First-principles data

1. monoclinic hafnium oxide in P21/c, Sc_Hf–Nb_Hf center, charge -1, spin 1/2, about C1 symmetry, nucleus: Hf with 7 O at 2.05 to 2.26 Å, 3.29 Å from the atom with the most spin: PBEsol on HSE06 geometries (remark: hardly checked against measurements for such a metal; the isotropic part lacks core polarization) A_iso(¹⁷⁷Hf) 8.06 MHz, dipolar ¹⁷⁷Hf hyperfine coupling constant T (A∥ = a_iso + 2T) 0.33 MHz